Calculated properties

Crystal, Space group, System, Method, Result
CeLaTe6, -, "nanosheet, under an in-plane biaxial strain of -0.5%", DFT-PBEsol, ⟨dNN⟩ 3.131 Å; thickness between the outermost atoms 9.207 Å; distance from lanthanum to the closest atom in its first coordination shell 3.216 Å; maximum first-shell La–neighbour separation r_max 3.346 Å
GeS, #225, lattice parameters set to GeSe values, DFT-PBEsol, ⟨dNN⟩ 2.777 Å; average nearest-neighbor distance at the 6-coordinate S site 2.777 Å
NbSiC2, #186, "uniaxial [11-20] strain of -2.4%, laterally clamped", DFT-PBE, ⟨dNN⟩ 1.947 Å; distance from silicon to the closest atom in its first coordination shell 1.901 Å; maximum first-shell Si–neighbour separation r_max 1.947 Å
Pt, -, "+1.6% (001) biaxial strain, out-of-plane dimension fixed", DFT-PBEsol, ⟨dNN⟩ 2.793 Å; distance from platinum to the closest atom in its first coordination shell 2.793 Å; maximum first-shell Pt–neighbour separation r_max 2.815 Å
Mo2GaC MAX phase, -, "+2.4% (0001) biaxial strain, out-of-plane dimension fixed", DFT-r2SCAN, ⟨dNN⟩ 2.302 Å; distance from molybdenum to the closest atom in its first coordination shell 2.136 Å; maximum first-shell Mo–neighbour separation r_max 2.136 Å
WSSe, -, nanosheet, DFT-PBEsol, ⟨dNN⟩ 2.443 Å; thickness between the outermost atoms 3.244 Å; cell parameter a 3.206 Å; average nearest-neighbor distance at the 6-coordinate W site 2.462 Å
RuNiGe2, #11, "+2.4% (001) biaxial strain, out-of-plane dimension fixed", DFT-PBEsol, ⟨dNN⟩ 2.426 Å; distance from nickel to the closest atom in its first coordination shell 2.404 Å; maximum first-shell Ni–neighbour separation r_max 2.603 Å
TaVO4, Cmmm, on the lattice of TaNbO4, DFT-PBE, ⟨dNN⟩ 2.017 Å; average nearest-neighbor distance at the 6-coordinate V site 2.068 Å
Sn2Cd2SSe3, #6, lattice parameters set to Sn2Ge2SSe3 values, rev-vdW-DF2, ⟨dNN⟩ 2.729 Å; average nearest-neighbor distance at the 3-coordinate Cd site 2.757 Å
PbTiCl3I3, -, "nanosheet, under an in-plane biaxial strain of -0.8%", DFT-PBEsol, ⟨dNN⟩ 2.572 Å; thickness between the outermost atoms 2.994 Å; distance from chlorine to the closest atom in its first coordination shell 2.274 Å; maximum first-shell Cl–neighbour separation r_max 2.274 Å
TlBr, Fm-3m, on the lattice of TlI, DFT-PBE, ⟨dNN⟩ 3.555 Å; average nearest-neighbor distance at the 6-coordinate Br site 3.555 Å
Mg2CdZnO4, #123, "-1.5% (100) biaxial strain, out-of-plane dimension fixed", DFT-PBE, ⟨dNN⟩ 2.194 Å; distance from oxygen to the closest atom in its first coordination shell 2.194 Å; maximum first-shell O–neighbour separation r_max 2.228 Å
MnC2O6, #14, "+2.4% (001) biaxial strain, out-of-plane dimension fixed", r²SCAN+D3(BJ), ⟨dNN⟩ 1.353 Å; distance from oxygen to the closest atom in its first coordination shell 1.269 Å; maximum first-shell O–neighbour separation r_max 1.301 Å
IrPt2NiSi4, Pm, "+3% biaxial strain in the (100) plane, other dimensions held", DFT (LDA), ⟨dNN⟩ 2.392 Å; distance from nickel to the closest atom in its first coordination shell 2.380 Å; maximum first-shell Ni–neighbour separation r_max 2.990 Å
SrY2CoO5, #71, "+2.4% (001) biaxial strain, out-of-plane dimension fixed", DFT-PBEsol, ⟨dNN⟩ 2.199 Å; distance from oxygen to the closest atom in its first coordination shell 1.855 Å; maximum first-shell O–neighbour separation r_max 2.413 Å
Ga3AlP2As2, #8, "uniaxial [001] strain of +1.5%, laterally clamped", DFT-PBE, ⟨dNN⟩ 2.423 Å; distance from aluminum to the closest atom in its first coordination shell 2.393 Å; maximum first-shell Al–neighbour separation r_max 2.503 Å
ordered AlP0.2As0.8, #160, "+3% (0001) biaxial strain, out-of-plane dimension fixed", DFT-PBE, ⟨dNN⟩ 2.485 Å; distance from phosphorus to the closest atom in its first coordination shell 2.407 Å; maximum first-shell P–neighbour separation r_max 2.497 Å
CaTiO3, #221, lattice parameters set to CaSnO3 values, DFT-PBEsol, ⟨dNN⟩ 2.178 Å; average nearest-neighbor distance at the 6-coordinate Ti site 2.012 Å
FeCrSiGe, #4, "+1% (100) biaxial strain, out-of-plane dimension fixed", DFT-PBEsol, ⟨dNN⟩ 2.323 Å; distance from silicon to the closest atom in its first coordination shell 2.265 Å; maximum first-shell Si–neighbour separation r_max 2.606 Å
In6Se5S, -, "nanosheet, under an in-plane biaxial strain of +2.4%", DFT-PBEsol, ⟨dNN⟩ 2.625 Å; thickness between the outermost atoms 5.276 Å; distance from sulfur to the closest atom in its first coordination shell 2.552 Å; maximum first-shell S–neighbour separation r_max 2.552 Å
KLiHI, P4mm, "+3% biaxial strain in the (100) plane, other dimensions held", DFT-PBE, ⟨dNN⟩ 2.434 Å; distance from potassium to the closest atom in its first coordination shell 2.968 Å; maximum first-shell K–neighbour separation r_max 2.968 Å
GaAl6N7, #160, "+1% (0001) biaxial strain, out-of-plane dimension fixed", DFT-PBEsol, ⟨dNN⟩ 1.905 Å; distance from nitrogen to the closest atom in its first coordination shell 1.893 Å; maximum first-shell N–neighbour separation r_max 1.962 Å
W2MoO9, Cmmm, "+2% biaxial strain in the (001) plane, other dimensions held", DFT-PBE, ⟨dNN⟩ 1.931 Å; distance from tungsten to the closest atom in its first coordination shell 1.915 Å; maximum first-shell W–neighbour separation r_max 1.951 Å
Mg4Cd4S5Se3, #160, lattice parameters set to Mg4Zn4S5Se3 values, DFT-PBEsol, ⟨dNN⟩ 2.402 Å; average nearest-neighbor distance at the 4-coordinate Cd site 2.456 Å